Simulation summary

We ran rev-vdW-DF2 on RuCl4* on H-precovered Ru(0001), 11.8 H nm⁻² (1.02 nm² surface supercell) and found that its shortest bond from adsorbate Ru to surface Ru is 2.34 Å, its shortest bond from adsorbate Cl to surface Ru is 2.58 Å and its longest Ru-Cl bond length within the adsorbate is 2.37 Å.